First-principles data

At the the study of adsorption in BEEF-vdW (on RPBE's structures) level, Ni7Fe5 (312) (C2/m) shows a BEEF-vdW ensemble spread of the H* binding energy of 0.06 eV, a BEEF-vdW ensemble spread of the S* binding energy of 0.15 eV and a BEEF-vdW ensemble uncertainty in the adsorption energy difference between H and S of 0.13 eV.
At the the study of adsorption in BEEF-vdW (on RPBE's structures) level, ordered Ta0.2Nb0.8C (105) (Immm) shows a BEEF-vdW ensemble spread of the H* binding energy of 0.15 eV, a BEEF-vdW ensemble spread of the N* binding energy of 0.19 eV and a BEEF-vdW ensemble uncertainty in the adsorption energy difference between H and N of 0.20 eV.
According to the study of adsorption in BEEF-vdW (on RPBE's structures), the (100) surface of TiN (titanium mononitride) has a BEEF-vdW ensemble spread of the H* binding energy of 0.21 eV.
At the the study of adsorption in BEEF-vdW (on RPBE's structures) level, Ru2CuO6 (10-10) (P321) shows a BEEF-vdW ensemble spread of the H* binding energy of 0.16 eV, a BEEF-vdW ensemble spread of the S* binding energy of 0.37 eV and a BEEF-vdW ensemble uncertainty in the adsorption energy difference between H and S of 0.28 eV.
At the the study of adsorption in BEEF-vdW (on RPBE's structures) level, ReTaSi (231) (Ima2) shows a BEEF-vdW ensemble spread of the H* binding energy of 0.06 eV.
According to the study of adsorption in BEEF-vdW (on RPBE's structures), the (10-10) surface of ScNi5 (P6/mmm) has a BEEF-vdW ensemble spread of the H* binding energy of 0.09 eV, a BEEF-vdW ensemble spread of the S* binding energy of 0.15 eV and a BEEF-vdW ensemble uncertainty in the adsorption energy difference between H and S of 0.15 eV.
At the the study of adsorption in BEEF-vdW (on RPBE's structures) level, InAu2Ge (001) (Pmmn) shows a BEEF-vdW ensemble spread of the H* binding energy of 0.12 eV, a standard deviation σ_BEEF of the binding energy of adsorbed CO of 0.05 eV and a BEEF-vdW error estimate for the adsorption energy of H relative to that of CO of 0.13 eV.
According to the study of adsorption in BEEF-vdW (on RPBE's structures), CrB-type tantalum monoboride (111) has a BEEF-vdW ensemble spread of the H* binding energy of 0.11 eV.
According to the study of adsorption in BEEF-vdW (on RPBE's structures), A15 HgZr3 (100) (slab: large) has a BEEF-vdW ensemble spread of the H* binding energy of 0.08 eV.
At the the study of adsorption in BEEF-vdW (on RPBE's structures) level, T2-molybdenum borosilicide (001) shows a BEEF-vdW ensemble spread of the H* binding energy of 0.08 eV, a standard deviation σ_BEEF of the binding energy of adsorbed CO of 0.15 eV and a BEEF-vdW error estimate for the adsorption energy of H relative to that of CO of 0.12 eV.
At the the study of adsorption in BEEF-vdW (on RPBE's structures) level, Ru2AlO6 (10-10) (P321) shows a BEEF-vdW ensemble spread of the H* binding energy of 0.19 eV, a BEEF-vdW ensemble spread of the S* binding energy of 0.24 eV and a BEEF-vdW ensemble uncertainty in the adsorption energy difference between H and S of 0.13 eV.
According to the study of adsorption in BEEF-vdW (on RPBE's structures), the (111) surface of BeAlB (F-43m) has a BEEF-vdW ensemble spread of the H* binding energy of 0.13 eV, a standard deviation σ_BEEF of the binding energy of adsorbed CO of 0.21 eV and a BEEF-vdW error estimate for the adsorption energy of H relative to that of CO of 0.23 eV.
At the the study of adsorption in BEEF-vdW (on RPBE's structures) level, CoMoB (210) (Pnma) shows a BEEF-vdW ensemble spread of the H* binding energy of 0.07 eV, a standard deviation σ_BEEF of the binding energy of adsorbed CO of 0.18 eV and a BEEF-vdW error estimate for the adsorption energy of H relative to that of CO of 0.13 eV.
At the the study of adsorption in BEEF-vdW (on RPBE's structures) level, the (131) surface of TaGa2 (Cmcm) shows a BEEF-vdW ensemble spread of the H* binding energy of 0.06 eV.
According to the study of adsorption in BEEF-vdW (on RPBE's structures), BeFeB (101) (Pnma) (slab: large) has a BEEF-vdW ensemble spread of the H* binding energy of 0.11 eV.
According to the study of adsorption in BEEF-vdW (on RPBE's structures), InPt7Ge2 (116) (I4/mmm) has a BEEF-vdW ensemble spread of the H* binding energy of 0.09 eV, a standard deviation σ_BEEF of the binding energy of adsorbed OOH of 0.32 eV and a BEEF-vdW error estimate for the adsorption energy of H relative to that of OOH of 0.30 eV.
At the the study of adsorption in BEEF-vdW (on RPBE's structures) level, ZnRhSc (130) (Cmcm) shows a BEEF-vdW ensemble spread of the H* binding energy of 0.05 eV, a standard deviation σ_BEEF of the binding energy of adsorbed CO of 0.22 eV and a BEEF-vdW error estimate for the adsorption energy of H relative to that of CO of 0.21 eV.
At the the study of adsorption in BEEF-vdW (on RPBE's structures) level, the (110) surface of Ni3Ga3Al4 (Im-3m) shows a BEEF-vdW ensemble spread of the H* binding energy of 0.08 eV, a standard deviation σ_BEEF of the binding energy of adsorbed CO of 0.12 eV and a BEEF-vdW error estimate for the adsorption energy of H relative to that of CO of 0.09 eV.
According to the study of adsorption in BEEF-vdW (on RPBE's structures), the (11-20) surface of Fe4CoAl2 (R-3m) has a BEEF-vdW ensemble spread of the H* binding energy of 0.07 eV, a BEEF-vdW ensemble spread of the S* binding energy of 0.14 eV and a BEEF-vdW ensemble uncertainty in the adsorption energy difference between H and S of 0.12 eV.
According to the study of adsorption in BEEF-vdW (on RPBE's structures), Ta9Co2S6 (10-10) (P-62m) has a BEEF-vdW ensemble spread of the H* binding energy of 0.11 eV.
According to the study of adsorption in BEEF-vdW (on RPBE's structures), GaPt2Si2 (10-10) (P63/mmc) has a BEEF-vdW ensemble spread of the H* binding energy of 0.07 eV, a standard deviation σ_BEEF of the binding energy of adsorbed CO of 0.12 eV and a BEEF-vdW error estimate for the adsorption energy of H relative to that of CO of 0.07 eV.
At the the study of adsorption in BEEF-vdW (on RPBE's structures) level, BePd6Sb2 (10-10) (P-62m) shows a BEEF-vdW ensemble spread of the H* binding energy of 0.11 eV, a BEEF-vdW ensemble spread of the S* binding energy of 0.19 eV and a BEEF-vdW ensemble uncertainty in the adsorption energy difference between H and S of 0.13 eV.
At the the study of adsorption in BEEF-vdW (on RPBE's structures) level, FeB-type zirconium monogermanide (210) shows a BEEF-vdW ensemble spread of the H* binding energy of 0.06 eV.
According to the study of adsorption in BEEF-vdW (on RPBE's structures), the (0001) surface of Zr6GaC4 (P63/mmc) (slab: large) has a BEEF-vdW ensemble spread of the H* binding energy of 0.12 eV.
According to the study of adsorption in BEEF-vdW (on RPBE's structures), NiCoSb2 (20-21) (P-3m1) has a BEEF-vdW ensemble spread of the H* binding energy of 0.10 eV, a BEEF-vdW ensemble spread of the O* binding energy of 0.34 eV and a BEEF-vdW ensemble uncertainty in the adsorption energy difference between H and O of 0.30 eV.
According to the study of adsorption in BEEF-vdW (on RPBE's structures), ZnLa4Te3 (010) (Cmmm) has a BEEF-vdW ensemble spread of the H* binding energy of 0.11 eV, a BEEF-vdW ensemble spread of the S* binding energy of 0.22 eV and a BEEF-vdW ensemble uncertainty in the adsorption energy difference between H and S of 0.18 eV.
At the the study of adsorption in BEEF-vdW (on RPBE's structures) level, Zr3Sc (0001) (P63/mmc) shows a BEEF-vdW ensemble spread of the H* binding energy of 0.07 eV.
At the the study of adsorption in BEEF-vdW (on RPBE's structures) level, MoErB3 (10-1) (P21/m) shows a BEEF-vdW ensemble spread of the H* binding energy of 0.14 eV, a standard deviation σ_BEEF of the binding energy of adsorbed CO of 0.41 eV and a BEEF-vdW error estimate for the adsorption energy of H relative to that of CO of 0.30 eV.
At the the study of adsorption in BEEF-vdW (on RPBE's structures) level, the (111) surface of MnFeB2 (Amm2) shows a BEEF-vdW ensemble spread of the H* binding energy of 0.06 eV, a standard deviation σ_BEEF of the binding energy of adsorbed CO of 0.12 eV and a BEEF-vdW error estimate for the adsorption energy of H relative to that of CO of 0.11 eV.
According to the study of adsorption in BEEF-vdW (on RPBE's structures), the (0001) surface of Zr3ON (R-3) has a BEEF-vdW ensemble spread of the H* binding energy of 0.10 eV.
According to the study of adsorption in BEEF-vdW (on RPBE's structures), Ta5Ge3 (101) (I4/mcm) has a BEEF-vdW ensemble spread of the H* binding energy of 0.07 eV.
At the the study of adsorption in BEEF-vdW (on RPBE's structures) level, EuGe2-type calcium disilicide (01-11) shows a BEEF-vdW ensemble spread of the H* binding energy of 0.09 eV, a standard deviation σ_BEEF of the binding energy of adsorbed CO of 0.16 eV and a BEEF-vdW error estimate for the adsorption energy of H relative to that of CO of 0.12 eV.